Simulation summary

We ran PBEsol on neutral Vac_O (3-fold site) in O8SiSrV2 (space group P-3) (simulation box of 36 atoms) and found that its computed maximum bandgap in the neighbourhood of the Fermi energy is 2.391 eV and its computed occupied-unoccupied gap is 0.110 eV.

When Nb_Cr in cobalt chromate (CoCrO4) (space group C2/c) (substituted fraction x = 1/6) is calculated with HSE06 (remark: doubtful: the cell isn't fully relaxed), the computed maximum bandgap in the neighbourhood of the Fermi energy is 1.458 eV, the computed occupied-unoccupied gap is 0.647 eV, the total spin moment per cell is 19 Bohr magnetons and the maximum site-projected spin moment is 2.893 Bohr magnetons.